Calculated properties

[B2GP-PLYP-D3(BJ)//ωB97X-D3(BJ)] gaseous GeCl3(NCO), name: trichloro(isocyanato)germane (remark: not checked against measurements): vertical IE = 11.71 eV, IP_ad = 11.12 eV, vertical electron affinity = 0.46 eV, adiabatic electron affinity EA_ad = 1.88 eV, vertical electron detachment energy of the anion = 3.62 eV
[r²SCAN-D4//ωB97X-D3(BJ)] gaseous TiCpMe, name: (cyclopentadienyl)(methyl)titanium (remark: not checked against measurements): vertical IE = 6.23 eV, IP_ad = 6.11 eV, vertical electron affinity = 0.39 eV
[B2GP-PLYP-D3(BJ)//ωB97X-D3(BJ)] gaseous Hf(NMe2)(OEt), name: (dimethylamido)(ethoxo)hafnium (remark: not checked against measurements): vertical IE = 6.11 eV, IP_ad = 5.80 eV
[PBE0-D3(BJ)//ωB97X-D3(BJ)] gaseous Pt(CO)2(NCMe), name: (acetonitrile)dicarbonylplatinum (remark: not checked against measurements): vertical IE = 8.14 eV, IP_ad = 7.22 eV, AEA (anion consists of loosely bound fragments) = 1.10 eV, vertical electron detachment energy of the weakly bound anionic fragment complex = 1.58 eV
[ωB97M-V//ωB97X-D3(BJ)] gaseous BH2(NMe2), name: (dimethylamino)borane: vertical IE = 9.62 eV
[PBE0-D3(BJ)//ωB97X-D3(BJ)] gaseous SiMe3(NMe2), name: (dimethylamino)trimethylsilane (DMATMS) (remark: not checked against measurements): vertical IE = 7.85 eV, IP_ad = 7.34 eV
[r²SCAN-D4//ωB97X-D3(BJ)] gaseous Ta(OEt)5, name: pentaethoxotantalum (remark: not checked against measurements): vertical IE = 8.50 eV, IP_ad = 7.83 eV
[ωB97M-V//ωB97X-D3(BJ)] gaseous Ir(acac)(C4H6), name: (acetylacetonato)(butadiene)iridium (remark: not checked against measurements): vertical IE = 7.15 eV, IP_ad = 6.94 eV, adiabatic electron affinity EA_ad = 0.12 eV, vertical electron detachment energy of the anion = 0.36 eV
[B2GP-PLYP-D3(BJ)//ωB97X-D3(BJ)] gaseous Cr(CO)3, name: tricarbonylchromium (remark: a ground state's spin is unsure): vertical IE = 6.40 eV
[r²SCAN-D4//ωB97X-D3(BJ)] gaseous SiMe(OH)3, name: trihydroxy(methyl)silane (remark: not checked against measurements): vertical IE = 10.52 eV, IP_ad = 9.63 eV
[PBE0-D3(BJ)//ωB97X-D3(BJ)] gaseous NbF5, name: niobium pentafluoride (remark: not checked against measurements): vertical IE = 14.58 eV, IP_ad = 13.14 eV, vertical electron affinity = 1.13 eV, adiabatic electron affinity EA_ad = 1.80 eV, vertical electron detachment energy of the anion = 2.53 eV
[PBE0-D3(BJ)//ωB97X-D3(BJ)] gaseous SiCl2(NMe3), name: dichloro(trimethylamine)silicon (remark: not checked against measurements): vertical IE = 7.99 eV, IP_ad = 7.18 eV, AEA (anion consists of loosely bound fragments) = 0.20 eV, vertical electron detachment energy of the weakly bound anionic fragment complex = 3.07 eV
[CCSD(T)//ωB97X-D3(BJ)] gaseous GeF2Br, name: bromodifluorogermyl radical (remark: not checked against measurements): vertical IE = 10.30 eV, IP_ad = 9.11 eV, vertical electron affinity = 3.03 eV, adiabatic electron affinity EA_ad = 3.82 eV, vertical electron detachment energy of the anion = 4.46 eV
[r²SCAN-D4//ωB97X-D3(BJ)] gaseous FeH2(CO), name: carbonyldihydridoiron (remark: not checked against measurements; a ground state's spin is unsure): vertical IE = 8.87 eV, adiabatic IP (cation undergoes rearrangement) = 6.55 eV, adiabatic electron affinity EA_ad = 2.11 eV
[PBE0-D3(BJ)//ωB97X-D3(BJ)] gaseous iPr, name: isopropyl radical (remark: not checked against measurements): vertical IE = 7.73 eV
[B2GP-PLYP-D3(BJ)//ωB97X-D3(BJ)] gaseous MgMeCl, name: chloro(methyl)magnesium (remark: not checked against measurements): vertical IE = 9.91 eV, IP_ad = 9.19 eV, adiabatic electron affinity EA_ad = 0.47 eV, vertical electron detachment energy of the anion = 1.06 eV
[PBE0-D3(BJ)//ωB97X-D3(BJ)] gaseous CuCl(OH2), name: aquachlorocopper (remark: not checked against measurements; the double hybrid and the other functionals disagree): vertical IE = 8.97 eV, IP_ad = 8.87 eV
[PBE0-D3(BJ)//ωB97X-D3(BJ)] gaseous Al(CF3), name: (trifluoromethyl)aluminium: vertical IE = 8.86 eV, IP_ad = 8.48 eV
[B2GP-PLYP-D3(BJ)//ωB97X-D3(BJ)] gaseous TeMeBr, name: bromo(methyl)tellurium (remark: not checked against measurements): vertical IE = 8.19 eV, IP_ad = 8.16 eV, vertical electron affinity = 0.51 eV, adiabatic electron affinity EA_ad = 1.60 eV, vertical electron detachment energy of the anion = 2.44 eV
[ωB97M-V//ωB97X-D3(BJ)] gaseous TaCl4(OCH2CF3), name: tetrachloro(2,2,2-trifluoroethoxo)tantalum (remark: not checked against measurements): vertical IE = 11.07 eV, adiabatic IP (cation undergoes rearrangement) = 9.93 eV, vertical electron affinity = 1.76 eV, adiabatic electron affinity EA_ad = 2.54 eV, vertical electron detachment energy of the anion = 2.91 eV
[PBE0-D3(BJ)//ωB97X-D3(BJ)] gaseous TeMe(SH), name: methyl(sulfanyl)tellurium (remark: not checked against measurements): vertical IE = 8.27 eV, IP_ad = 7.86 eV, adiabatic electron affinity EA_ad = 0.85 eV, vertical electron detachment energy of the anion = 1.76 eV
[PBE0-D3(BJ)//ωB97X-D3(BJ)] gaseous Te(SiH3), name: (silyl)tellurium (remark: not checked against measurements): vertical IE = 8.68 eV, IP_ad = 8.52 eV, vertical electron affinity = 2.22 eV, adiabatic electron affinity EA_ad = 2.34 eV, vertical electron detachment energy of the anion = 2.46 eV
[CCSD(T)//ωB97X-D3(BJ)] gaseous SiHFClBr, name: bromochlorofluorosilane: vertical IE = 11.49 eV, IP_ad = 11.06 eV
[CCSD(T)//ωB97X-D3(BJ)] gaseous SiF(NH2), name: amidofluorosilicon (remark: not checked against measurements): vertical IE = 9.82 eV, IP_ad = 9.35 eV